Compound & Space group & System & Method & Remark & Result \\
\hline
Cu$_{5}$Al$_{2}$Si & I4/mmm & (100) surface plane, t$_{film}$ = 5.6 Å & r²SCAN & - & work function 4.57 eV \\
AgBS$_{2}$ & - & (001) film, thickness t ≈ 9 Å (ordered-cell indices), O substitution at the outermost S sites & HSE06 & - & calculated band gap 2.89 eV \\
VW$_{3}$Rh$_{8}$ & C2/m & - & HISS+SOC & - & calculated band gap 0.00 eV \\
Sr$_{2}$SbBr & I4$_{1}$/amd & (101) surface plane, t$_{film}$ = 5.8 Å & LDA & - & ionization potential 3.01 eV \\
Pt$_{2}$Pd$_{7}$ & P$\bar{3}$1m & - & PBEsol & - & bulk modulus 224 GPa \\
Mg$_{2}$ZnAl$_{3}$Sb$_{3}$Te$_{3}$ & Cm & - & r²SCAN & - & volume 30.6 Å³ per atom \\
Zr$_{3}$SSe$_{3}$Te$_{2}$ & P3m1 & tellurium-site arsenic (site 1 of 2), site fraction 1/8 & HSE12s & - & density of states within about 0.4 eV of the Fermi level 0.126 states/eV per atom \\
AgC2N2H4S & P-1 & Cd substituting for Ag, 1 in 6 & r2SCAN-L & doubtful: it includes the strain energy of another functional's geometry & substitution energy 0.65 eV \\